First-principles data

At the ωB97X-D3(BJ) level, gaseous WOCl4(thf) (name: tetrachlorooxo(tetrahydrofuran)tungsten) shows a Hirshfeld charge q(W) of 0.64 e, a Hirshfeld partial charge on the terminal oxygen bound to the central tungsten of -0.23 e, a Hirshfeld charge per Cl atom of -0.15 e and a Hirshfeld charge of the coordinated thf of 0.18 e.